DFT results

compound  case  method  q_IAO(central Ge) [e]  IAO charge on the leaving Ge [e]
intermediate in the aqueous cleavage of the Ge-Ge bond of GeH(OH)2-GeH3 (a cluster model of germanium) by acid hydrolysis with H3O⁺  3 further explicit waters, etchant at 1 mol/L, direct path with no adduct; at this point: with the bond broken and a new group on the center  ωB97M-V/SMD//B3LYP-D4  1.53  -0.32